formula  symmetry  system  method  tensile surface stress τ averaged over in-plane directions [N/m]
Ba2HfS4  I4/mmm  (001) surface, ending in S over Ba  r2SCAN+rVV10  0.6